Simulation summary

crystal  case  functional  remark  result
the gas-phase dissociation Ge(OH)(Me-amd)⁻ (rearranged) → Ge(Me-amd) + OH⁻  Me-amd: N,N'-dimethylacetamidinato  ωB97M-V//ωB97X-D3(BJ)  not checked against measurements  dissociation energy D_0 2.47 eV
low-density a-InGaZnO₄ model with ρ = 4.75 g·cm⁻³  O atom (bonded to 1 In, 1 Ga and 2 Zn; to 1 In, 1 Ga and 1 Zn without the defect; 2.97 Å from the defect) at interstitial H (charge +1; as a hydroxyl; nearest metals Ga at 2.4 Å, In at 2.6 Å, Zn at 2.8 Å, Ga at 3.2 Å and Zn at 3.3 Å)  DFT (r2SCAN)  not checked against measurements; a learned potential made the glass; without the cell's charged background, about 0.2 eV higher per unit of positive charge; with the core hole its sign may differ  initial-state O 1s core-level shift (CLS) from the mean O binding energy in the defect-free film 0.47 eV; initial-state O 1s core-level shift (CLS) from the same atom's binding energy in the pristine structure 0.32 eV